Calculated properties

formula, symmetry, functional, electronic DOS in a window of about ±0.2 eV centered on the Fermi energy [states/eV per atom], average Fermi velocity [10⁵ m/s]
CuBi, R-3m, PBEsol, 0.457, 12.03